bare hexagonal La2O3(0001) surface, surface O atom (bonded to 3 La, and to Si of the adsorbate; 0.5 Å above the adsorbate-free surface's top heavy atom) beside reacted Si2H6 (split into SiH3 (on O) and SiH3 (on La)), coverage 0.83 per nm²
functional: r2SCAN+rVV10
remark: other products may be lower
shortest O–La bond length: 2.58 Å
length of the longest oxygen–lanthanum bond: 2.61 Å
O–Si bond length to the adsorbate: 1.64 Å